{"compound": "Al", "space_group": "No. 225", "system": "freestanding (100) thin film (t = 2.99 nm), 15 monolayers", "method": "PBEsol on rescaled r2SCAN geometries", "remark": "not checked against measurements", "formation energy per atom relative to the parent bulk crystal at 0 K [eV atom⁻¹]": 0.073, "surface excess energy based on nominal area at 0 K [J m-2]": 1.09}
{"compound": "bare (0001)-oriented α-Al2O3 surface", "system": "etch step Br2(g) → Br (on 1 Al) + Br (on 1 O) (Br2 breaking its Br-Br bond), in-plane cell area of 1.37 nm²", "method": "r2SCAN+rVV10", "ΔZPE‡ (relative to the adsorbed state) [eV]": 0.00, "zero-point energy difference, transition state minus isolated reactants [eV]": 0.01, "zero-point energy term in the adsorption energy of the pre-reaction complex [eV]": 0.01, "zero-point energy difference, product minus isolated reactants [eV]": 0.02}
{"compound": "2-atom cobalt cluster on the bare (0001) face of β-Si3N4", "system": "minimum-energy configuration found, non-reacted with the surface", "method": "PBEsol", "remark": "the same calculation in r2SCAN+rVV10 missed its lab check; the surface is metastable, as it has a lower form", "energy gain per atom on clustering of isolated adatoms (positive if clustering is favorable) [eV]": -0.01, "single-atom removal energy, referenced to an isolated adatom on the surface [eV]": -0.02, "formation energy per metal atom (reference: bulk metal) [eV]": 0.71, "cluster binding energy per atom with respect to atoms in vacuum (> 0 if bound) [eV]": 5.11}
{"compound": "hydroxylated bixbyite In2O3(111), with 3.4 bridging OH per nm²", "system": "C atom (in C2H5S; bonded to 3 H and C) of reacted EtSH (split into C2H5S (on In) and H (on O)), coverage 0.56 per nm²", "method": "r2SCAN ΔSCF on r2SCAN+rVV10 geometries", "remark": "its lab check passed, but had no case like this; other products may be lower", "EB(C 1s) (adsorbate-free surface E_vac = 0, calibrated to one experimental line) [eV]": 289.35}
{"compound": "amorphous mixed oxide of indium, gallium and zinc in the atomic proportions 1:1:4", "system": "Ga atom (with a share of the trapped electrons; neighbours O at 1.88, 1.96 and 2.00 Å; nearest metal In at 2.77 Å; 4.32 Å from the defect) at an O vacancy holding one H (charge -1; as H on metal; the missing O was bonded to 1 In and 2 Zn; nearest metals Zn at 1.9 Å, Zn at 1.9 Å, In at 2.5 Å, Zn at 3.0 Å and Ga at 3.1 Å)", "method": "r²SCAN", "remark": "a learned potential made the glass; metals trap two of the electrons, and in HSE06 such forms are almost never as stable as charge +1; includes a lasting rearrangement of the glass", "change in atomic-sphere s occupancy Δns (same atom, with the defect minus without)": 0.10}
{"compound": "wurtzite GaN with Be on 16.7% of the cation sites and Zr on 16.7% of the cation sites", "system": "stress-free, one quasi-random Ga32Be8Zr8N48 cell", "method": "PBEsol", "remark": "the same calculation in HSE06 missed its lab check", "computed electronic band gap (counting any defect levels) [eV]": 2.04}
{"compound": "bare Cu(111)", "system": "reaction Hf(NMe2)4 → Hf(NMe2)3* + NMe2* (Hf(NMe2)4 = tetrakis(dimethylamido)hafnium) at a full inhibitor layer of 2,2,6,6-tetramethyl-3,5-heptanedione (enol) (bound by Hthd → C11H19O2* + ½ H2; 1.3 per nm²), 1.48 nm² cell, gas at 10 Pa", "method": "transition-state theory on optB88-vdW//r2SCAN+rVV10", "remark": "not checked against measurements; no saddle was found; the inhibitors move aside, over an unknown barrier; the product can fall back, so it assumes a further step that takes 1 s; the products lie above the transition state; with estimated vibrations", "log10 of the net rate per site in s⁻¹ at 150 °C, ignoring competing reactions": -24.5, "log10 of the net rate per site in s⁻¹ at 250 °C, ignoring competing reactions": -23.3, "log10 of the net rate per site in s⁻¹ at 350 °C, ignoring competing reactions": -22.5}
{"compound": "a (110) superlattice of rutile TiO2 and HfO2", "system": "1 and 3 cation planes in turn, stress-free, space group Pm", "method": "r2SCAN+rVV10", "remark": "not checked against measurements", "ECN of Hf": 6, "max. Hf displacement from ideal site [Å]": 0.08, "max. O displacement from ideal site [Å]": 0.12}
{"compound": "gaseous Ni(CO)2(NCMe)", "system": "name: (acetonitrile)dicarbonylnickel", "method": "binary-encounter-Bethe (BEB) theory on Hartree-Fock orbitals with an ωB97M-V threshold", "remark": "not checked against measurements; its ionization threshold is unsure; Hartree-Fock's electronic state may differ from DFT's", "total ionization cross section at an incident electron energy of 8 eV [Å²]": 0.132, "total ionization cross section at an incident electron energy of 10 eV [Å²]": 0.359, "total ionization cross section at an incident electron energy of 12 eV [Å²]": 0.724, "total ionization cross section at an incident electron energy of 15 eV [Å²]": 1.39, "total ionization cross section at an incident electron energy of 20 eV [Å²]": 3.48, "total ionization cross section at an incident electron energy of 30 eV [Å²]": 7.84}
{"compound": "pristine Pt(111)", "system": "one impact of a neutral 6.8 eV Xe atom, approach at 45° from perpendicular, extrapolated incoming path passing two first-layer Pt atoms at 1.17 and 1.94 Å, target temperature 0 K", "method": "r2SCAN molecular dynamics", "remark": "not checked against measurements; one trajectory, not a mean", "number of substrate bonds left broken": 0.00}
{"compound": "Cl substituting for Si at the coincidence interface of Pnma NiSi(010) with two sheets of graphene", "system": "one solute atom per 1.13 nm², matched at 4:21 surface cells, rotated by 12.6°, graphene strained by 2.4% and 1%", "method": "RPBE+D4", "remark": "the same calculation in r2SCAN missed its lab check; an idealized interface, with no sites tried inside the graphene", "free-surface minus interface segregation energy per solute atom (Rice-Wang, negative = embrittling), with the solute on the NiSi fracture surface [eV]": -0.70}
{"compound": "non-crystalline Si2N2O", "system": "reaction Si-N + H2 → Si-H + H-N of one molecule with one Si-N bond, local geometry of one bond selected for a low transition state: length 1.77 Å, Si–N–Si angles involving it 120° and 132°, 4 N nearest neighbours at the attacked Si, 3 Si at the leaving N", "method": "rev-vdW-DF2 on r2SCAN+rVV10 geometries", "remark": "not checked against measurements; a learned potential made the glass", "pre-reaction complex (PRC) formation energy from the free gas molecule and the empty glass host [eV]": 0.58}